DFT results

La6Zn4AlSi (#139); PBEsol; enthalpy of formation -0.33 eV atom⁻¹
P2Se (#11); r²SCAN+D3(BJ); enthalpy of formation -0.02 eV atom⁻¹